LDA gives Tl2ClI (space group Amm2) a V/N of 32.2 Å³ per atom.
PBE gives AgBiO2 (space group R-3m) (under biaxial strain of +1% in the (0001) plane) a conduction-band effective mass of 0.46 m_e.
Stillinger-Weber (force field) predicts that Cd3ZnSeTe3 (space group R3m) has a lowest zone-center optical phonon frequency (negative if imaginary) of 39.62 cm-1.
revPBE+D3(BJ) gives hcp Cd (space group P63/mmc) (remark: without LO-TO splitting) a highest Γ-point phonon frequency of 116 cm-1.
PBEsol gives a freestanding sheet of VSe2 (strained +1.6% along both in-plane axes) (remark: not the ground state) a net magnetization of 0.14 μB per atom.
HSE06 predicts that rhombohedral BaTiO3 has a calculated Eg^dir of 3.960 eV. In experiments on BaTiO3 (tetragonal, P4mm), the smallest direct gap is 3.13 eV (single crystal, 298 K, from k^2 extrapolation, optical absorption edge).
PBE0@PBE predicts that MoWO6 (space group P4mm) has a calculated band gap of 2.37 eV.
PBE+D3(BJ) gives ZnSnAs2 (space group P-4m2) a relative energy vs. the P3m1 polymorph of -43.06 meV per atom.